K2AlF6 (P-3m1), at 15 GPa / LAK / DOS within ~0.2 eV of E_F 1.214 states/eV per atom
CaAu4As2 (R-3m), on the lattice of CaAu4Sb2 / DFT-PBEsol / DOS within ~0.2 eV of E_F 0.243 states/eV per atom
ordered Sr0.25Ca0.75O (Pm-3m, No. 221) / SevenNet-l3i5 (machine-learned potential) / Voigt–Reuss–Hill shear modulus 63.95 GPa / Hill-averaged Young's modulus 157.6 GPa / elastic modulus C11 187.5 GPa / elastic modulus C12 53.16 GPa / elastic modulus C44 61.91 GPa / ν_VRH 0.232
AsS2 (P63/mmc, No. 194) / LDA (VWN) / DOS within ~0.2 eV of E_F 0.571 states/eV per atom
alpha-ruthenocene (C10H10Ru), strained +1.5% in shear between [100] and [001] / TASK / conduction-band effective mass 2.05 mₑ
thiourea (CH4N2S) phase VI (Pnma, No. 62) / HSE06+D3 / calculated lowest direct bandgap 4.727 eV / direction-averaged hole mass m_h (harmonic mean) 2.288 mₑ
ordered ReSe1.5Te0.5 (P3m1, No. 156) / LAK (remark: doubtful: it includes the strain energy of another functional's geometry) / ΔE_f 0.03 eV atom⁻¹
Rh4NiSi2 (R-3m, No. 166) / MACE-MPA-0 (machine-learned potential) / lowest zone-centre optic mode frequency (negative when imaginary) 138.2 1/cm
Sb2InSe4Cl (C2/m, No. 12) / r2SCAN0 / calculated lowest direct bandgap 2.621 eV
BeHgSiSe4 (I-4) / PET-OMAD-S (machine-learned potential) / K_0 44 GPa
Mn3CoSn4 (P4/mmm, No. 123) / MS0 / magnetic moment per atom 1.55 μB per atom
Zr2IrRu3 (R-3m), -0.75% biaxial strain in the (0001) plane / PBEsol+DMFT / largest lasting magnetic moment of any d shell in the paramagnetic regime 0.179 μB / max. instantaneous d moment 1.561 μB / m*/m_band 1.165